MnFeSi2 (P2_1, No. 4) was studied in r2SCAN meta-GGA, where its density equals 6.10 g/cm³, its energy above competing phases equals 40 meV/atom, its cohesive energy equals 4.60 eV/atom and its states at Fermi level equals 0.50 per eV per atom.